First-principles data

formula & case & method & remark & energy of the transition state relative to the neutral dangling bond alone, H2 in the gas and a hole at the valence edge of Si [eV] & energy of the final state relative to the neutral dangling bond alone, H2 in the gas and a hole at the valence edge of Si [eV] \\
\hline
Si DB with Si_2O backbonding near the HfSiO$_{4}$/Si(001) interface & 0.7 Å into the Si from interface 1, the upper (001) face of Si against HfSiO4, total charge +1, reaction: Si-H + H on an anion → bare Si + H2 & DFT (r2SCAN) & one path at one site in one model; the same calculation in HSE06 missed its lab check & 0.10 & -0.03 \\